Simulation summary

HLE17 run on SrAlInGe2O8 (space group P3) finished: electron band mass = 0.54 m_0
r2SCAN meta-GGA run on Hf₂ZrS₄Se₂ (space group C2) (remark: doubtful) finished: electron band mass = 0.59 m_0
TASK run on CaTlSCl (space group R3m) finished: electron band mass = 1.16 m_0
HLE17 run on magnesium aluminum selenide MgAl₂Se₄ (space group R3̄m), freestanding sheet, 1 layer finished: electron band mass = 0.22 m_0
r2SCAN meta-GGA run on CdSnSCl₂ (space group Cmcm) (remark: doubtful) finished: electron band mass = 0.76 m_0
BEEF-vdW run on lead zirconium tin oxide Pb₂ZrSnO₆ (space group R3) finished: electron band mass = 0.38 m_0
WC run on Be₃ZnTe₂S₂ (space group Cmm2) finished: electron band mass = 0.31 m_0
r2SCAN+rVV10 run on wurtzite AlAs finished: electron band mass = 0.31 m_0 [lab value: AlAs (zincblende, F-43m): electron mass = 0.35 m_e (300 K)]
WC run on Sn2HfF8 (space group C2/m) (remark: doubtful) finished: electron band mass = 1.03 m_0
DFT (PBEsol) run on Sb₂Si₂O₇ (space group C2/m) (remark: doubtful: it relaxed to a cell whose proportions differ from the given one's by over 8%) finished: electron band mass = 0.67 m_0
HSE06 hybrid DFT run on Cs₂NbSeCl₅ (space group I4mm) finished: electron band mass = 2.41 m_0
r2SCAN meta-GGA run on LuAlH₄F₂ (space group I4/mmm) finished: electron band mass = 0.70 m_0
DFT (PBEsol) run on ordered GeMgSe₁.₅Te₀.₅ (space group Cm) finished: electron band mass = 0.23 m_0
DFT (PBEsol) run on SrHBr₂ (space group Pm) finished: electron band mass = 0.55 m_0
DFT-LDA run on Al₅GaSi₆P₆ (space group Cm) (remark: doubtful) finished: electron band mass = 0.33 m_0
r2SCAN+rVV10 run on Ge₂O₃ (space group R3̄) finished: electron band mass = 1.15 m_0
MS2 run on ordered BaSn₀.₅Ge₀.₅O₃ (space group P2₁) finished: electron band mass = 0.44 m_0
rev-vdW-DF2 run on 2H-WTe₂, freestanding sheet, 2 layers (remark: doubtful) finished: electron band mass = 0.46 m_0
HSE12s run on ordered In₀.₅Ga₀.₅Se (space group Pmma) finished: electron band mass = 0.15 m_0
PBEsol+D3 run on Ag3I2ClBr6 (space group C2/m) (remark: doubtful: the gap is so narrow that the bands may be inverted) finished: electron band mass = 0.47 m_0
DFT (PBEsol) run on CsCdBrCl₂ (space group P4/mmm) finished: electron band mass = 0.21 m_0
DFT-LDA run on Ba₃Sr₃BiSb₂Cl₃ (space group Cm) (remark: doubtful) finished: electron band mass = 0.43 m_0
rVV10 run on Nb2Mo2O11 (space group R-3m), sheet, 1 layer finished: electron band mass = 0.61 m_0
TM run on CoI3 (space group R-3), sheet, 3 layers (remark: doubtful) finished: electron band mass = 6.42 m_0
r2SCAN meta-GGA run on Cs₂AgAuCl₄F₂ (space group Fmmm) (remark: doubtful: two programs disagree under PBEsol) finished: electron band mass = 0.67 m_0
AM05 run on Mg₂TiSiN₄ (space group Pmn2₁) finished: electron band mass = 1.27 m_0
r2SCAN meta-GGA run on barium tin sulfide Ba₅SnS₆ (space group C2/m) (remark: doubtful) finished: electron band mass = 0.47 m_0
SCAN+rVV10 run on ordered Ge₀.₅Si₀.₅O₂ (space group Pmmm) finished: electron band mass = 0.37 m_0
vdW-DF2 run on MgLaCuAs2 (space group P3m1) finished: electron band mass = 0.52 m_0
HISS run on BaAg₂SiSe₂Te₂ (space group Fmm2) (remark: doubtful) finished: electron band mass = 0.19 m_0
DFT-LDA run on cesium potassium sodium phosphide CsKNaP (space group P3̄m1) finished: electron band mass = 0.17 m_0
SG4 run on Li2YO6I (space group R-3) finished: electron band mass = 1.01 m_0